Computed values

PET-OMAD-S (machine-learned potential) gives a W₂Mo₅(100) slab (C2/m) (film 4.7 angstroms in thickness) an E_surf of 3.51 J/m2. LAK predicts that the neutral Mg_Fe defect in MgFe₂O₄ (I4₁/amd) (28-atom simulation cell) (remark: doubtful: the moment doesn't fit the electron count, so bands are partly filled on this k-mesh) has a total magnetization of the cell of 5.848 μ_B and a largest local magnetic moment (spin contribution) of 4.143 μ_B. DFT (PBEsol) predicts that In substituting for Mo in TiMoCN (P3m1) (1 in 9) has a ΔE_sub of 2.66 eV. r2SCAN meta-GGA gives Si substituting for As (site 2 of 3) in Ca2Be4As3P (P1) (1 in 15) a length of lattice vector a of 3.837 Å, a lattice parameter b of 6.638 Å, a cell length c of 7.788 Å, an avg. dopant–NN distance (4 neighbors) of 2.276 Å and a ΔV/V (per-atom volumes) of -0.102 %.